DFT results

tetragonal P42/nmc Hf₀.₅Zr₀.₅O₂ with Si substituting 6.25% of the cations, clamped to the polar phase's (111) plane at +2% biaxial strain, in its own lowest orientation, one quasi-random Hf15Zr15Si2O64 cell
functional: DFT (LDA)
remark: the same calculation in r2SCAN+rVV10 missed its lab check; the tetragonal cell is distorted, and is tetragonal only on average
mean static relative permittivity at constant strain: 28.3
out-of-plane static dielectric constant (constant strain, fourfold axis ~55° from the surface normal): 24.4
lowest principal static κ at fixed strain: 21.8
intermediate principal component of the static permittivity tensor (clamped): 28.0
maximum principal value of the clamped static dielectric tensor (constant strain): 35.1

gas-phase reaction [Li(NEt2)]2 → 2 Li(NEt2)
functional: CCSD(T)//PBE0-D3(BJ)
remark: not checked against measurements
dissociation enthalpy ΔH at 298 K: 215.8 kJ mol⁻¹

Nb(cyclo[CCHCHCHCH])* dissociation on Si-terminated NbSi₂(101̄2) (forming Nb* + cyclo[CCHCHCHCH]*)
functional: rev-vdW-DF2
remark: this method puts whole depositions too far uphill; the surface itself rearranges
surface reaction energy ΔE, each adsorbate in its own cell: 1.46 eV

Si adatom on free-standing monolayer 2H-WSe₂
functional: r2SCAN+rVV10
stable charge state at midgap Fermi level: 0.00 e

fluorinated hexagonal La2O3(0001), with 15.0 F per nm², surface F atom (bonded to 4 La; 2.3 Å below the surface's top heavy atom; one of 4 alike)
functional: PBEsol ΔSCF on r2SCAN+rVV10 geometries
remark: its lab check passed, but had no case like this; one of several forms of this termination; the surface is metastable, as it has a lower form; a little less sure, as it converged slowly
vacuum-referenced F 1s core-level binding energy calibrated against one experimental peak: 690.42 eV

ZB GaAs, Ag_Ga center
functional: DD-RSH-CAM
remark: a further charge may be stable
most positive thermodynamically stable charge state: 0.00 e
minimum stable charge state: -2 e

CNH₂* → NH₂* + C* on Cu(111)
functional: rev-vdW-DF2
remark: not checked against measurements
surface reaction energy ΔE, each adsorbate in its own cell: 1.59 eV

gaseous GeF(OH), name: fluoro(hydroxo)germanium
functional: ωB97M-V//ωB97X-D3(BJ)
energy of the optimised cation relative to the vertically ionised molecule: -0.55 eV
energy of the relaxed anion relative to the anion at the neutral geometry: -0.19 eV

bcc Mo Σ3(110) twist GB with Si solute, 1.19 solute atoms per nm²
functional: DFT-r2SCAN
remark: this method missed its lab check
segregation energy at the most favorable segregation site, referenced to the lowest-energy bulk Mo site (negative means segregation is favorable): -0.13 eV

Au [No. 225], Sb substituting for Au at the (111) coherent twin boundary
functional: r2SCAN (VASP)
remark: not checked against measurements
segregation energy at the site closest to the fault plane (negative = bound): -0.054 eV

clean Rh(111), ordered monolayer of the thiol C12H26S (R-SH → RS* + ½ H2, R = dodecyl), 4.02 molecules per nm², 1 per cell
functional: optB88-vdW on rev-vdW-DF2 geometries
remark: not checked against measurements; noisy by about 0.05 eV
work function of the surface without the monolayer: 5.46 eV

α-Al2O3 [R-3c], vacancy of Al, charge 0, spin 3/2, about C3 symmetry, nucleus: O with 3 Al at 1.76 to 1.86 Å, 2.81 Å from the atom with the most spin, mean of 3 alike
functional: DFT-HSE06
remark: the ground state is unsure
principal component of A(¹⁷O) with the smallest absolute value: 0.41 MHz
intermediate-magnitude principal value of the ¹⁷O hyperfine tensor: 0.69 MHz
¹⁷O A-tensor eigenvalue of largest magnitude: -4.65 MHz
core contribution to the ¹⁷O Fermi contact term: 1.39 MHz

an isolated pair of neutral Zn and Ru atoms, lowest electronic state found, positive if the Ru end is positive
functional: scalar-relativistic r2SCAN
μ(R = 0.7 Å): 4.76 D
μ(R = 0.8 Å): 4.99 D
μ(R = 0.9 Å): 4.85 D
μ(R = 1 Å): 4.41 D
μ(R = 1.1 Å): 3.89 D
μ(R = 1.2 Å): 3.37 D

ZrCp(NMe2)3 adsorbed on hydroxylated monoclinic HfO2(-111), with 2.3 terminal OH, 2.3 bridging OH and 2.3 H2O per nm², coverage 0.76 per nm², intact
functional: r2SCAN+rVV10
O-H(surf)···N hydrogen bond length (shortest, H···N): 1.98 Å
largest change in Zr–C bond distance upon adsorption: -0.045 Å
largest change in Zr–N bond distance upon adsorption: 0.044 Å
largest change in C–N bond distance upon adsorption: 0.012 Å

hexagonal WS₂ (2H, P63/mmc) with 6.25% Cl occupancy of the S site (2.3×10²¹ Cl atoms/cm³), bulk layered crystal, periodic array of neutral dopants, at the undoped r2SCAN+rVV10 lattice
functional: r2SCAN on r2SCAN+rVV10 geometries
remark: not checked against measurements
SOC correction to EF − EC in a rigid-band model of the pristine host at equal electron density: -0.013 eV

platinum cluster containing 3 atoms, supported on silver(111), unreacted with the surface
functional: DFT-PBEsol
remark: the same calculation in r2SCAN+rVV10 missed its lab check
energy of the heaped or upright form less the flat-lying form: 1.26 eV

PbZrO₃ [No. 55], Sn_Pb center, on the 4g site with 4 O neighbours at a mean 2.50 Å
functional: G0W0 from r2SCAN + r2SCAN relaxation energies
remark: the host's gap is unsure; the carriers probably lie mostly on the host's atoms; not converged with the cell's size; not checked against measurements
E(2+/0) - E_VBM: 1.43 eV

fluorine substituting for oxygen in amorphous InGaZnO₄ generated with a cooling rate of 270 K/ps, at an O site originally bonded to Ga at 1.90 Å, Ga at 2.04 Å, In at 2.12 Å, In at 2.30 Å, Fermi level at the conduction band minimum, against ½F2 and ½O2
functional: HISS
remark: a learned potential made the glass; not checked against measurements; one site in one model
E^f (q = +1): -0.53 eV
E^f (q = -1): 0.87 eV

cyclo[C(CH2CH3)CH2CH2CH2CH] adsorbed on Ni/Si-terminated NiSi(010) (axes b < a < c)
functional: detailed balance with unit sticking on optB88-vdW//rev-vdW-DF2
remark: the same calculation in rev-vdW-DF2 missed its lab check on binding energies
log₁₀ of the desorption rate coefficient in s⁻¹ at 200 °C: -1.5
log₁₀ of the desorption rate coefficient in s⁻¹ at 300 °C: 2.0
log₁₀ of the desorption rate coefficient in s⁻¹ at 400 °C: 4.5

the reaction Al(CH3)F* → AlF* + CH3* on Al/Ni-terminated NiAl(110)
functional: r2SCAN+rVV10//rev-vdW-DF2
remark: this method puts whole depositions too far uphill
surface reaction energy ΔE, each adsorbate in its own cell: 0.66 eV

reaction CO* → C* + O* on Si-terminated tetragonal MoSi2(112)
functional: r2SCAN+rVV10//rev-vdW-DF2
remark: the same calculation in rev-vdW-DF2 missed its lab check; the surface itself rearranges
activation energy from the adsorbed reactant: 0.64 eV
transition-state energy referenced to the vapor-phase reactant: -0.07 eV

D0a TiCu₃, r2SCAN structure, axes a < c < b
functional: PBEsol + Boltzmann transport with a constant mean free path
remark: not checked against measurements
transverse orbital magnetoresistance Δρ/ρ at Bλ = 100 T nm (averaged over three axes): 1.7 %
transverse orbital magnetoresistance Δρ/ρ at Bλ = 1000 T nm (averaged over three axes): 32 %
three-axis-averaged longitudinal orbital magnetoresistance at Bλ = 100 T·nm: 1.1 %
three-axis-averaged longitudinal orbital magnetoresistance at Bλ = 1000 T·nm: 15 %

non-crystalline In–Ga–Zn oxide with [In]:[Ga]:[Zn] = 2:2:1, O atom (bonded to 1 In, 2 Ga and 1 Zn; to 1 In and 3 Ga without the defect; 2.85 Å from the defect) at interstitial H (charge +1; as a hydroxyl; nearest metals Zn at 2.5 Å, Zn at 2.6 Å, Ga at 2.7 Å, In at 2.7 Å and In at 2.9 Å)
functional: LAK on r2SCAN geometries
remark: such values missed their lab check; a learned potential made the glass
¹⁷O quadrupole coupling constant (C_Q): 2.56 MHz

Zr₂Si [No. 140], 0.2 at.% excess Zr
functional: RPBE + transition-state theory with r2SCAN vibrations
remark: the same calculation in r2SCAN missed its lab check on diffusion in compounds; a lower path may exist
Ea(Zr, ∥ c, 300 °C) for net transport, non-tracer: 1.97 eV
log₁₀ of the c-axis Zr diffusivity for net mass transport (not the tracer diffusivity) in cm²/s at 100 °C: -31.3
log₁₀ of the c-axis Zr diffusivity for net mass transport (not the tracer diffusivity) in cm²/s at 300 °C: -21.8
log₁₀ of the c-axis Zr diffusivity for net mass transport (not the tracer diffusivity) in cm²/s at 400 °C: -19.3